amorphous InGaZnO4, O vacancy holding two H (charge +1; as one H on metal and a hydroxyl; the missing O was bonded to 1 In and 2 Ga; nearest metals Ga at 2.0 Å, Ga at 2.2 Å, In at 2.3 Å, Zn at 2.9 Å and Zn at 3.0 Å)
functional: LAK on r2SCAN geometries
remark: not checked against measurements; a learned potential made the glass; it may ionize in a larger cell; this form is never the stable one in HSE06
rms EPR linewidth ΔB_rms (whole pattern, In, Ga and H hyperfine structure): 647.4 mT
rms width of the whole ESR spectrum from In, Ga and H hyperfine coupling with the dominant nucleus omitted: 38.1 mT
normalized participation ratio of the spin density (~170-atom cell): 0.037